DFT results

Cs₂TlCrF₆ (Fm3̄m, no. 225); LDA+U; Poisson's ratio (Hill): 0.343; longitudinal wave speed c_L in a polycrystal: 3.583 km/s; transverse wave speed c_T in a polycrystalline solid: 1.751 km/s; Debye characteristic temperature from elastic data: 224.2 K
Cd₃SbCl₃ (Pm3̄m, no. 221), in the Cd₃SbBr₃ lattice; optB88-vdW; Poisson's ratio (Hill): 0.282; longitudinal wave speed c_L in a polycrystal: 3.336 km/s; transverse wave speed c_T in a polycrystalline solid: 1.839 km/s; Debye characteristic temperature from elastic data: 198.0 K